Calculated properties

[r²SCAN] Au5 In6 (space group C2/m): mean Bader charge (Au) = -0.83 e, mean Bader charge (In) = 0.70 e
[r²SCAN+rVV10] Sr4Bi2O (space group I4/mmm): mean Bader charge (Sr) = 1.40 e, mean Bader charge (Bi) = -2.02 e, mean Bader charge (O) = -1.55 e
[r²SCAN] Cd1 Cl1 O4 Tc1 (space group C2/m): mean Bader charge (Cd) = 1.38 e, mean Bader charge (Tc) = 2.64 e, mean Bader charge (O) = -0.86 e, mean Bader charge (Cl) = -0.60 e
[r²SCAN+rVV10] As1 I3 Zn3 (space group Pm): mean Bader charge (Zn) = 0.69 e, mean Bader charge (As) = -0.76 e, mean Bader charge (I) = -0.44 e
[r²SCAN+rVV10] C19H17ClO2 (space group P-1): mean Bader charge (C) = 0.09 e, mean Bader charge (H) = 0.05 e, mean Bader charge (O) = -1.19 e, mean Bader charge (Cl) = -0.28 e
[r²SCAN] LaRuAsN (space group P4/nmm): mean Bader charge (La) = 1.80 e, mean Bader charge (Ru) = -0.32 e, mean Bader charge (As) = 0.19 e, mean Bader charge (N) = -1.66 e
[r²SCAN+rVV10] I3 K1 Na1 Tl1 (space group P2_1/m): mean Bader charge (K) = 0.85 e, mean Bader charge (Na) = 0.85 e, mean Bader charge (Tl) = 0.54 e, mean Bader charge (I) = -0.75 e
[r²SCAN] Ba2Sr2In2N (space group I41/amd): mean Bader charge (Ba) = 1.07 e, mean Bader charge (Sr) = 1.32 e, mean Bader charge (In) = -1.40 e, mean Bader charge (N) = -1.96 e
[r²SCAN] Nb5 Pd2 Ta4 (space group P-1): mean Bader charge (Ta) = 0.21 e, mean Bader charge (Nb) = 0.25 e, mean Bader charge (Pd) = -1.05 e
[r²SCAN] Ga3 La2 Rh4 (space group Cmce): mean Bader charge (La) = 1.44 e, mean Bader charge (Rh) = -0.87 e, mean Bader charge (Ga) = 0.20 e
[r²SCAN] Cu1 Ga2 Pt1 (space group P-1): mean Bader charge (Pt) = -1.07 e, mean Bader charge (Cu) = -0.02 e, mean Bader charge (Ga) = 0.55 e
[r²SCAN] Rh3 Ru1 (space group P4/mmm): mean Bader charge (Ru) = 0.17 e, mean Bader charge (Rh) = -0.06 e
[r²SCAN+U] Fe4 Mo1 O15 Sr5 (space group C2/m): mean Bader charge (Sr) = 1.64 e, mean Bader charge (Fe) = 1.94 e, mean Bader charge (Mo) = 2.89 e, mean Bader charge (O) = -1.26 e
[r²SCAN+U] Co3 Li2 O6 (space group Cc): mean Bader charge (Li) = 0.91 e, mean Bader charge (Co) = 1.54 e, mean Bader charge (O) = -1.07 e
[r²SCAN] Bi1 Sb1 Sc2 Zr2 (space group I4mm): mean Bader charge (Sc) = 1.40 e, mean Bader charge (Zr) = 0.50 e, mean Bader charge (Bi) = -1.85 e, mean Bader charge (Sb) = -1.96 e
[r²SCAN] Al9 Ti2 Y3 (space group Immm): mean Bader charge (Y) = 1.52 e, mean Bader charge (Ti) = 0.79 e, mean Bader charge (Al) = -0.68 e
[r²SCAN] In1 Rh2 W1 (space group P4/mmm): mean Bader charge (Rh) = -0.67 e, mean Bader charge (W) = 0.84 e, mean Bader charge (In) = 0.51 e
[r²SCAN] As4 Mn1 (space group C2/m): mean Bader charge (Mn) = 0.90 e, mean Bader charge (As) = -0.22 e
[r²SCAN+U] Cu1 F1 Li1 O4 S1 (space group C2/c): mean Bader charge (Li) = 0.93 e, mean Bader charge (Cu) = 1.38 e, mean Bader charge (S) = 4.10 e, mean Bader charge (O) = -1.40 e, mean Bader charge (F) = -0.79 e
[r²SCAN+rVV10] C16H16BClFeO3 (space group P-1): mean Bader charge (Fe) = 0.70 e, mean Bader charge (H) = 0.05 e, mean Bader charge (B) = 1.48 e, mean Bader charge (C) = 0.10 e, mean Bader charge (O) = -1.28 e, mean Bader charge (Cl) = -0.74 e
[r²SCAN] Ba2ZnIn3Ga4 (space group P-4m2): mean Bader charge (Ba) = 1.23 e, mean Bader charge (Zn) = -0.15 e, mean Bader charge (In) = -0.21 e, mean Bader charge (Ga) = -0.42 e
[r²SCAN] La1 Pt4 Sn2 (space group I4/mcm): mean Bader charge (La) = 1.66 e, mean Bader charge (Pt) = -0.83 e, mean Bader charge (Sn) = 0.82 e
[r²SCAN] Ag2 Pd9 Sc1 (space group P4/mmm): mean Bader charge (Sc) = 1.67 e, mean Bader charge (Pd) = -0.22 e, mean Bader charge (Ag) = 0.16 e
[r²SCAN+rVV10] Tl2MnGaSe4 (space group I-4): mean Bader charge (Tl) = 0.58 e, mean Bader charge (Mn) = 1.11 e, mean Bader charge (Ga) = 1.05 e, mean Bader charge (Se) = -0.83 e
[r²SCAN] SrCaTi2O6 (space group Pmc21): mean Bader charge (Sr) = 1.61 e, mean Bader charge (Ca) = 1.62 e, mean Bader charge (Ti) = 2.33 e, mean Bader charge (O) = -1.32 e
[r²SCAN+rVV10] Ce2 Pa1 Rb3 Se6 (space group C2/m): mean Bader charge (Rb) = 0.78 e, mean Bader charge (Ce) = 1.76 e, mean Bader charge (Pa) = 2.02 e, mean Bader charge (Se) = -1.31 e
[r²SCAN+rVV10] K4 Sc3 Te8 U1 (space group R-3m): mean Bader charge (K) = 0.78 e, mean Bader charge (Sc) = 1.72 e, mean Bader charge (U) = 1.71 e, mean Bader charge (Te) = -1.25 e
[r²SCAN] La2 Rh1 Zn2 (space group C2/m): mean Bader charge (La) = 1.29 e, mean Bader charge (Rh) = -1.34 e, mean Bader charge (Zn) = -0.62 e
[r²SCAN+U] KUGeO5 (space group C2/c): mean Bader charge (K) = 0.86 e, mean Bader charge (U) = 2.92 e, mean Bader charge (Ge) = 2.47 e, mean Bader charge (O) = -1.25 e
[r²SCAN+U] Mg1 Mn4 O8 (space group R-3m): mean Bader charge (Mg) = 1.77 e, mean Bader charge (Mn) = 1.86 e, mean Bader charge (O) = -1.15 e
[r²SCAN+rVV10] O1 Pa1 Rb1 Se2 (space group P2_1/m): mean Bader charge (Rb) = 0.85 e, mean Bader charge (Pa) = 2.43 e, mean Bader charge (O) = -1.11 e, mean Bader charge (Se) = -1.08 e
[r²SCAN] Ba3 Ir1 O6 Sr1 (space group R-3c): mean Bader charge (Ba) = 1.53 e, mean Bader charge (Sr) = 1.52 e, mean Bader charge (Ir) = 1.58 e, mean Bader charge (O) = -1.28 e